Crystal, Space group, Method, Bulk modulus B_0 [GPa]
WAl, P4/nmm, r2SCAN, 199
Mn3TeO8, P1, r²SCAN+U, 182
L10 PdAg, -, r2SCAN, 140
Ru2Be2Al, "I4/mmm, No. 139", r2SCAN, 202
K2Hf2O5, Pnna, r2SCAN, 96
NaErCl4, "P2/c, No. 13", r2SCAN, 22
Mo3Pd5, "Pmm2, No. 25", r2SCAN, 204
FeGe15Te8Se8, P1, r2SCAN, 29
Sc2TaB6, "P6/mmm, No. 191", r²SCAN+rVV10, 240
Pt7Ag4, "C2/m, No. 12", r2SCAN, 189
Hf5Sn2, C2/m, r2SCAN, 116
pyrochlore Mn2Sb2O7, -, r2SCAN, 174
Mg2Pt3Ga, "R-3m, No. 166", r2SCAN, 154
Sc3NiGe2, "Pnma, No. 62", r2SCAN, 95
BaGd2CuO5, "Pnma, No. 62", r2SCAN, 127
TaNb4Ga3, "I4/mcm, No. 140", r2SCAN, 179